First-principles data

PBEsol run on tetragonal intermetallic Mn3Fe3Co2Ni2 in #99, biaxially strained by -2.25% in the (001) plane (remark: doubtful) finished: lattice constant a = 2.380 Å, lattice constant c = 17.89 Å, density = 9.297 g/cm³, mean distance to the nearest neighbour = 2.380 Å, shortest distance from Ni to its first shell of neighbours = 2.380 Å, longest distance from Ni to its first shell of neighbours = 2.499 Å
r2SCAN run on Co3AgAl4 in P4/mmm, at 1.5 GPa finished: lattice constant a = 2.804 Å, lattice constant c = 12.60 Å, density = 6.582 g/cm³, mean distance to the nearest neighbour = 2.480 Å, shortest distance from Co to its first shell of neighbours = 2.428 Å, longest distance from Co to its first shell of neighbours = 2.455 Å
r2SCAN+D3(BJ) run on monoclinic Mo3TaS7Se in #8 finished: lattice constant a = 25.25 Å, lattice constant b = 3.229 Å, lattice constant c = 5.597 Å, density = 5.762 g/cm³, mean distance to the nearest neighbour = 2.420 Å, β of the conventional cell = 102.8 °
PBEsol run on orthorhombic SrLaPd2As2 (strontium lanthanum palladium arsenide) in #44 finished: lattice constant a = 4.295 Å, lattice constant b = 16.64 Å, lattice constant c = 7.466 Å, density = 7.333 g/cm³, mean distance to the nearest neighbour = 2.722 Å
r2SCAN run on tetragonal YPt5As (yttrium platinum arsenide) in #123 finished: lattice constant a = 4.080 Å, lattice constant c = 7.171 Å, density = 15.85 g/cm³, mean distance to the nearest neighbour = 2.636 Å
r2SCAN run on rhombohedral Sn2Mg2S3Se in #166 finished: lattice constant a = 3.910 Å, lattice constant c = 39.46 Å, density = 4.397 g/cm³, mean distance to the nearest neighbour = 2.759 Å
r2SCAN run on orthorhombic Al4ZrTiO10 (aluminum zirconium titanium oxide) in #38 finished: lattice constant a = 9.987 Å, lattice constant b = 3.609 Å, lattice constant c = 9.448 Å, density = 3.970 g/cm³, mean distance to the nearest neighbour = 1.866 Å
r2SCAN run on trigonal intermetallic RhNiCuAl2 in #156, at p = 3 GPa finished: lattice constant a = 3.963 Å, lattice constant c = 5.017 Å, density = 6.793 g/cm³, mean distance to the nearest neighbour = 2.412 Å, mean distance from the Rh site to its 11 nearest neighbours = 2.578 Å